First-principles data

Q: What does r2SCAN meta-GGA give for MnIrZn4 (C2/m)?
A: The V/N is 13.7 Å³ per atom.

Q: What does DFT (PBEsol) give for Nb₂IrCo (R3̄m, no. 166)?
A: The max. Γ phonon freq. (computed cell) is 179.5 cm^-1, the largest on-site spin moment is 1.226 μB and the spin polarization near E_F is 1.10 %.

Q: What does DFT (PBEsol) give for Pt₆Mn₅Fe (C2/m, no. 12) (remark: not the ground state)?
A: The cell parameter a is 9.144 angstrom, the b is 5.523 angstrom, the c-axis lattice parameter is 8.101 angstrom, the D_calc is 14.59 g/cm3, the average distance from each atom to its closest neighbor is 2.630 angstrom and the β (conventional cell) is 123.4 degrees.

Q: What does HSE06 hybrid DFT give for ordered Li₂Sn₀.₅Si₀.₅S₃ (P1, no. 1) (under uniaxial strain of +3% in the [100] direction)?
A: The cell parameter a is 6.681 angstrom, the b is 6.708 angstrom, the c-axis lattice parameter is 6.779 angstrom, the D_calc is 2.414 g/cm3, the average distance from each atom to its closest neighbor is 2.265 angstrom and the minimum distance from S to its nearest neighbors is 2.078 angstrom.

Task: estimate the WC result for Ti5Ru6 (Immm) (+2% biaxial strain in the (100) plane, other dimensions held).
Answer: electronic density of states near the Fermi level (within about 0.4 eV) 0.746 states/eV per atom

Q: What does DFT (PBEsol) give for CoNiAl₂ (P2₁/m, no. 11)?
A: The frequency of the lowest Γ-point optical mode (negative values denote imaginary frequencies) is 115.7 cm^-1.

Task: estimate the SevenNet-0 (machine-learned potential) result for BaIrF₆ (R3̄m, no. 166) (+3% strain along the [112̄0] axis, no transverse cell relaxation).
Answer: total energy per atom referenced to zero strain 2.091 meV/atom and uniaxial stress (tension positive) 1.285 GPa

Task: estimate the r2SCAN meta-GGA result for ordered Al₀.₈Ga₀.₂N (I4̄, no. 82).
Answer: E_f -1.47 eV/atom

Q: What does CHGNet 0.3.0 (machine-learned potential) give for PdB₂SiO₆ (R3̄, no. 148)?
A: The frequency of the lowest Γ-point optical mode (negative values denote imaginary frequencies) is 143.8 cm^-1.

Task: estimate the DFT (PBEsol) result for InSbTe₂ (Fd3̄m, no. 227).
Answer: E_f -0.17 eV/atom

Q: What does TASK give for LiAgAl₂Se₄ (I4̄2m, no. 121) (remark: doubtful)?
A: The direction-averaged hole mass m_h (harmonic mean) is 1.095 mₑ.

Q: What does PET-OMat-S (machine-learned potential) give for MnMo₇ (P4/mmm, no. 123) (remark: without LO-TO splitting)?
A: The highest phonon wavenumber at q = 0 (without LO–TO splitting) is 255 cm^-1.

Q: What does HSE06 hybrid DFT give for VRu2Zn (Fm-3m)?
A: The computed energy band gap is 0.00 eV.

Q: What does MACE-MPA-0 (machine-learned potential) give for FePtZnCu (I-4m2) (remark: without LO-TO splitting)?
A: The highest phonon wavenumber at q = 0 (without LO–TO splitting) is 217 cm^-1.

Task: estimate the r2SCAN meta-GGA result for Ce₂Cu₂Cd (Immm, no. 71).
Answer: magnetization M 0.40 Bohr magnetons per atom

Q: What does HSE06 hybrid DFT give for ordered Al₂Sn₀.₅Si₀.₅Te (I4̄, no. 82) (biaxial ε_∥ = +1%, (001) plane)?
A: The computed energy band gap is 1.56 eV.